Calculated properties

## interstitial H in a non-crystalline In-Ga-Zn mixed oxide (In:Ga:Zn = 2:2:1 by moles of metal), realization no. 8 of the 168-atom cell
r²SCAN results
remark: a learned potential made the glass; the activation energy is too high, to judge by measurements
long-range migration barrier from the deepest site (charge +1): 1.29 eV

## quartz (SiO2) (P3221, no. 154), C-Cu pair (C_O–Cu_i), charge state 0, C1 symmetry
PBEsol at r²SCAN's lattice results
mean distance from C to 2 Si neighbours (for the defect's C): 1.765 Å

## single Ir adatom on the Ir_0.75Sn_0.25 surface alloy on Ir(111) (alloyed in the top layer only)
GGA-PBEsol results
remark: not checked against measurements; the added element's arrangement is assumed
hopping diffusion barrier in the easiest direction: 0.625 eV
barrier for exchange with a surface atom: 0.725 eV

## S diffusion along the Σ5 (210)[001] symmetric tilt grain boundary in fcc Ag
GGA-PBEsol results
remark: the same calculation in r2SCAN missed its lab check
energy of the substitutional S above the most stable state of S there: 0.00 eV
energy of the S interstitial or interstitialcy above the most stable state of S there: 0.20 eV

## the reaction WCl3* → WCl2* + Cl* on Si-terminated tetragonal WSi2(112)
optB88-vdW//rev-vdW-DF2 results
remark: this method puts whole depositions too far uphill
reaction energy (each species adsorbed separately): -0.42 eV

## dissociation of adsorbed CH2CCH into adsorbed CH2CC and H on Cu(111)
RPBE//rev-vdW-DF2 results
remark: not checked against measurements
reaction energy (each species adsorbed separately): 0.42 eV

## reaction C2H2* → 2 CH* on Si-terminated C54-TiSi2(111)
rev-vdW-DF2 results
remark: this method missed its lab check
activation barrier from the adsorbed reactant: 1.20 eV
energy of the transition state relative to the gas-phase reactant: -1.27 eV

## amorphous In-Ga-Zn oxide (In:Ga:Zn = 1:3:2), Zn atom (bonded to 5 O; 2.40 Å from the defect) at interstitial H (charge +1; as a hydroxyl; nearest metals Zn at 2.4 Å, In at 2.5 Å, In at 2.8 Å, Ga at 2.9 Å and Zn at 2.9 Å)
r²SCAN results
remark: such values missed their lab check; a learned potential made the glass
quadrupole coupling C_Q of ⁶⁷Zn: -23.2 MHz
field-gradient asymmetry η: 0.51

## diamond cubic Si, Te-F pair (Te_Si–F_i), charge +1, atom: Si with 3 Si at 2.34 to 2.35 Å and 1 Te at 2.60 Å, 2.6 Å from the defect
r²SCAN ΔSCF results
remark: such values missed their lab check; one k-point can split like atoms by about 0.3 eV; the frozen core may make Si's shifts 10 to 20% too large
core-level Si 2p binding-energy shift (relative to the perfect crystal): 0.95 eV
initial-state part of the Si 2p shift (relative to the perfect crystal): 1.00 eV
final-state (screening) part of the Si 2p shift (relative to the perfect crystal): -0.05 eV

## α-Al2O3 (R-3c, no. 167), Ir-on-Al substitution (Ir_Al), spin state with total moment 3 μB for defect charge +3 and 2 μB for defect charge +2
HISS results
remark: such values missed their lab check
emission width at 0 K (electron capture at charge +3): 0.69 eV

## gas-phase reaction [Hf(OH)4]2 → 2 Hf(OH)4
PBE0-D3(BJ) results
remark: not checked against measurements
dissociation enthalpy at 298 K: 136.1 kJ/mol
reaction entropy at 298 K and 1 bar: 232 J/(mol K)

## interstitial H in non-crystalline In-Ga oxide of metal ratio In:Ga = 1:2, sample-averaged
HSE06 + transition-state theory with r²SCAN prefactors results
remark: a learned potential made the glass; the activation energy is too high, to judge by measurements
log10 of the defect's diffusivity in cm²/s (at 100 °C, Fermi level at the conduction band minimum, with trapping at charge -1): -19.5
log10 of the defect's diffusivity in cm²/s (at 200 °C, Fermi level at the conduction band minimum, with trapping at charge -1): -15.6
log10 of the defect's diffusivity in cm²/s (at 300 °C, Fermi level at the conduction band minimum, with trapping at charge -1): -13.1
log10 of the defect's diffusivity in cm²/s (at 400 °C, Fermi level at the conduction band minimum, with trapping at charge -1): -11.4

## gaseous SiH2(nPr), name: dihydrido(propyl)silicon
B2GP-PLYP-D3(BJ)//ωB97X-D3(BJ) results
remark: not checked against measurements
vertical ionization energy: 7.91 eV
adiabatic ionization energy: 6.91 eV
vertical electron affinity: 0.57 eV
anion vertical detachment energy: 1.60 eV

## amorphous HfO2 surface with an OH density of 6.7 nm⁻², p-toluidine adsorbed, cell footprint 1.19 nm², gas pressure set to 10 Pa
transition-state theory on rev-vdW-DF2//r²SCAN+rVV10 results
remark: not checked against measurements; one patch of a glass that a learned potential made
log10 of the equilibrium fractional coverage by the intact molecule, ignoring reactions (250 °C): -3.1

## clean W(110), reaction HfCl4 → HfCl3* + Cl* at a full inhibitor layer of 1-hexyne (bound by BuCCH → C6H9* + ½ H2; 5.4 per nm²), in-plane cell area 1.48 nm²
r²SCAN+rVV10 results
remark: the inhibitors move aside, over an unknown barrier
Bader charge of the reacting Hf atom at the transition state: 2.17 e
Bader charge of the reacting Cl atom at the transition state: -0.66 e

## amorphous Ga2O3 (a-Ga2O3), O atom (neighbours Ga at 1.80 Å (which has 4 O), Ga at 1.87 Å (3 O), Ga at 2.23 Å (5 O); 2.91 Å from the defect) at an O vacancy (charge +1; the missing O was bonded to 3 Ga; nearest metals Ga at 1.9 Å, Ga at 2.2 Å, Ga at 2.3 Å, Ga at 3.3 Å and Ga at 3.4 Å)
r²SCAN results
remark: a learned potential made the glass; this form is never the stable one in HSE06
net s spin on the atom (in its PAW sphere): 0.006 electrons
net p spin on the atom (in its PAW sphere): 0.086 electrons

## 180° DW on (100) in tetragonal PbTiO3, out-of-plane-polarized, biaxial in-plane strain ε_∥ = +2%
LDA on r²SCAN+rVV10 geometries results
remark: not checked against measurements; the domains themselves are metastable; the cell's two walls may interact; a lower form on the path isn't counted
wall energy: 108.8 mJ/m²

## gas-phase silylation Sc(MeCp)3 + SiH4 → Sc(MeCp)2(SiH3) + MeCpH, MeCpH: 1-methylcyclopentadiene
transition-state theory with Eckart tunneling on ωB97M-V//ωB97X-D3(BJ) results
remark: not checked against measurements
log10 of the reaction probability per collision (100 °C, high-pressure limit): -19.5
log10 of the reaction probability per collision (200 °C, high-pressure limit): -16.4
log10 of the reaction probability per collision (300 °C, high-pressure limit): -14.3
log10 of the reaction probability per collision (400 °C, high-pressure limit): -12.7

## a-Si3N4 slab terminated by NH2 (4.3 nm⁻²) and NH (4.3 nm⁻²), reaction N-[C2H6ClSi]* + HfCl4 → N-HfCl3* + [C2H6ClSi]Cl at a full inhibitor layer of dichlorodimethylsilane (bound by SiMe2Cl2 + H* → SiC2H6Cl* + HCl; 2.6 per nm²), cell footprint 1.16 nm², gas pressure set to 10 Pa
transition-state theory on r²SCAN+rVV10 results
remark: not checked against measurements; a higher saddle may lie on the way; its edge-sharing tetrahedra may be unusually reactive; one patch of a glass that a learned potential made; the slab has a lower form; with estimated vibrations
log10 of the net rate per site in s⁻¹, ignoring competing reactions (150 °C): -32.1
log10 of the net rate per site in s⁻¹, ignoring competing reactions (250 °C): -26.5
log10 of the net rate per site in s⁻¹, ignoring competing reactions (350 °C): -22.6

## the gas-phase dissociative electron attachment e⁻ + ZrCl3 → ZrCl2⁻ + Cl
ωB97M-V//ωB97X-D3(BJ) results
remark: not checked against measurements
thermochemical threshold energy at 0 K: 3.72 eV

## clean AlN(10-10) surface after uptake of 2.2 H atoms/nm², reaction H(g) → H(surface), 0.93 nm² slab cell
RPBE//r²SCAN+rVV10 results
remark: not checked against measurements
mean reaction energy (from zero up to this coverage): -2.98 eV

## monoclinic P21/c HfO2 with 6.25% cation-site Bi doping and 1.56% of O sites vacant for charge compensation, fully relaxed, single Hf30Bi2O63 SQS
HSE06 on r²SCAN+rVV10 geometries results
remark: not checked against measurements
highest filled level relative to the polar Pca21 phase's (aligned at the anions): 0.07 eV
lowest empty level relative to the polar Pca21 phase's (aligned at the anions): -0.03 eV

## decomposition step of surface-bound cyclic C(CHC)CHCHCHCHCH to cyclic C(CC)CHCHCHCHCH plus adsorbed H on Ru(10-15)
RPBE//rev-vdW-DF2 results
remark: not checked against measurements
reaction energy (each species adsorbed separately): 0.17 eV

## gas-phase reaction CH3CH(CH3)NCH2 → CH3CHCH2 + CH2NH
r²SCAN-D4//PBE0-D3(BJ) results
remark: not checked against measurements
reaction enthalpy at 298 K: 97.5 kJ/mol